scandium zirconium nitride ScZrN2 in R-3m, No. 166, (10-14) face by PET-MAD, on structures that it relaxed and DFT didn't (remark: on (10−14), O next to Zr, H to N) → H2O dissociation final-state energy EFS (adjacent fragments, ML potential energies and geometries) -0.98 eV